Computed values

At the PBEsol, of the electrons alone, at long wavelengths level, KTi2N3 [P-3m1] shows a refractive index n of 3.303 and a Δn of 1.241. Experiment gives MoO3 (Pnma) a refractive index of 2.3. According to r²SCAN, of the electrons alone, MoO3 (molybdenum trioxide) [Cc] has a refractive index n of 2.293 and a Δn of 0.275. When Y2O3 (Ia-3) is measured, the refractive index is 1.92 (at 589 nm). According to r²SCAN, of the electrons alone, at long wavelengths, Y2O3 (yttrium oxide) [R-3c] has a refractive index n of 1.965 and a Δn of 0.052. At the r²SCAN, of the electrons alone level, KCdScTe3 [Cmcm] shows a refractive index n of 2.680 and a Δn of 0.618. According to r²SCAN, of the electrons alone, at long wavelengths, Li2TiO3 (lithium metatitanate) [Imm2] has a refractive index n of 2.140 and a Δn of 0.390. According to r²SCAN, of the electrons alone, at long wavelengths, Y3ScO6 [Ia-3] has a refractive index n of 1.971 and a Δn of 0.000. At the r²SCAN, of the electrons alone, at long wavelengths level, La2MgZrO6 [R-3] shows a refractive index n of 2.108 and a Δn of 0.106. Measurements on Na2CO3 (C2/m) find a refractive index of 1.535 (powder). At the r²SCAN, of the electrons alone, at long wavelengths level, Na2CO3 (sodium carbonate) [Pmmn] shows a refractive index n of 1.443 and a Δn of 0.134. At the r²SCAN, of the electrons alone, at long wavelengths level, SrBrCl [P4/nmm] shows a refractive index n of 1.794 and a Δn of 0.010. According to r²SCAN, of the electrons alone, at long wavelengths, orthorhombic stannous fluoride has a refractive index n of 1.800 and a Δn of 0.023. At the r²SCAN, of the electrons alone, at long wavelengths level, CsBi3O5 [R3m] shows a refractive index n of 1.760 and a Δn of 0.396. At the r²SCAN, of the electrons alone, at long wavelengths level, BaNb2O6 [R3m] shows a refractive index n of 2.186 and a Δn of 0.018. At the r²SCAN, of the electrons alone, at long wavelengths level, CsV3O6(TeO3)2 [P6_3] shows a refractive index n of 2.140 and a Δn of 0.184. According to r²SCAN, of the electrons alone, at long wavelengths, Ba2PbZrO6 [P4/nbm] has a refractive index n of 2.303 and a Δn of 0.048. At the r²SCAN, of the electrons alone, at long wavelengths level, RbIBr2 (rubidium dibromoiodide) [P2_1/m] shows a refractive index n of 1.987 and a Δn of 0.866. At the r²SCAN, of the electrons alone level, LiZnI6Br [P1] shows a refractive index n of 2.162. According to r²SCAN, of the electrons alone, at long wavelengths, K2CO2(CO3) [Amm2] has a refractive index n of 1.506 and a Δn of 0.174. According to r²SCAN, of the electrons alone, at long wavelengths, CaMg2GaN3 [Cm] has a refractive index n of 2.307 and a Δn of 0.105. At the r²SCAN, of the electrons alone, at long wavelengths level, RaBaI2F2 [P4mm] shows a refractive index n of 1.854 and a Δn of 0.033. According to r²SCAN, of the electrons alone, CsKMo2S6 [P1] has a refractive index n of 2.341 and a Δn of 0.921. As measured, BaAl2O4 (P63) has a refractive index of 1.683 (at 589 nm). According to r²SCAN, of the electrons alone, at long wavelengths, BaAl2O4 (barium aluminate) [R3] has a refractive index n of 1.657 and a Δn of 0.026. Experimentally, NaBF4 (Cmcm) has a refractive index of 1.301 (at 589 nm, least principal value). At the PBEsol, of the electrons alone, at long wavelengths level, orthorhombic sodium tetrafluoroborate shows a refractive index n of 1.335 and a Δn of 0.009. At the r²SCAN, of the electrons alone, at long wavelengths level, Cs2BiReO6 [R3m] shows a refractive index n of 2.186 and a Δn of 0.196. According to r²SCAN, of the electrons alone, at long wavelengths, NaDyTi2O6 [P21/m] has a refractive index n of 2.352 and a Δn of 0.018.